crystal; space group; system; theory; E_vac − E_CBM [eV]
Sr4Hf3SnO12; P-1; (001) surface, ending in Sr2O2 over 2 O and 2 Hf, from the bulk band edges; r²SCAN; -0.56
MoSnF5; C2/c; (110) slab, outermost layer Sn, subsurface 2 F, from the bulk band edges; HSE06; 1.67